(2$\bar{1}$1) Hf$_{4}$LiO$_{39}$ScZr$_{15}$ surface in P1 / r²SCAN (remark: may be polar) / surface energy: 1.5 J/m²
(10$\bar{2}$) AsCl$_{3}$Cs$_{4}$ surface in P2$_{1}$ / r2SCAN+rVV10 / surface energy: 0.2 J/m²
(102) ordered MgIn$_{0.5}$Ga$_{0.5}$I$_{3}$ surface in P2$_{1}$/m / r2SCAN+rVV10 / surface energy: 0.2 J/m²
LaSiO3 in P21/c, (110) surface / r²SCAN / surface energy: 0.6 J/m²
(111) HO$_{5}$Rb$_{5}$Si surface in C2/m / r²SCAN / surface energy: 0.3 J/m²
Fe2Mo3O12 in Pbcn, (100) surface / r²SCAN / surface energy: 0.3 J/m²
(0001) Cu$_{2}$O$_{3}$Si surface in P6/mmm / r²SCAN (remark: may be polar) / surface energy: 1.2 J/m²
(100) AgNb$_{3}$ surface in Pm$\bar{3}$n / r²SCAN / surface energy: 2.2 J/m²
Sn2SiSe4 in Pnma, (210) surface / r²SCAN / surface energy: 0.1 J/m²
(0001) Er$_{6}$Pd$_{2}$Ru surface in P$\bar{6}$2m / r²SCAN / surface energy: 1.0 J/m²
(010) AlIrLa$_{2}$O$_{6}$ surface in P2$_{1}$/c / GGA-PBEsol / surface energy: 1.6 J/m²
(150) BNbW$_{2}$ surface in Cmcm / r²SCAN / surface energy: 3.7 J/m²
Nb7MoCo8Sn8 in F-43m, (110) surface, no spin / r²SCAN / surface energy: 2.1 J/m²
(101) Br$_{4}$Li$_{2}$Sr surface in P$\bar{1}$ / r²SCAN / surface energy: 0.2 J/m²
(103) Hf$_{2}$Re$_{6}$Y surface in I4$_{1}$/amd / r²SCAN / surface energy: 2.7 J/m²
(001) Ge$_{12}$Sb surface in C2/m / r2SCAN+rVV10 / surface energy: 0.4 J/m²
(012) TiW$_{3}$ surface in Immm / r²SCAN / surface energy: 3.5 J/m²
(11$\bar{2}$) AlCaO$_{6}$TiY surface in Pc / r²SCAN / surface energy: 1.5 J/m²
(101) BiCLa$_{3}$ surface in Pnma / r²SCAN / surface energy: 0.8 J/m²
(101) Ba$_{4}$O$_{8}$Sc$_{3}$ surface in I4/mmm / r²SCAN / surface energy: 0.8 J/m²
Sc4Nb20S41 in R3m, (0001) surface / r2SCAN+rVV10 / surface energy: 0.1 J/m²
Zr4W3Re5 in Amm2, (011) surface / r²SCAN / surface energy: 2.9 J/m²
Ti3Cu4Sn4 in I-42m, (112) surface / r²SCAN (remark: may be polar) / surface energy: 1.4 J/m²
Pr2PdSn6 in No. 65, (130) facet / r²SCAN / surface energy: 0.8 J/m²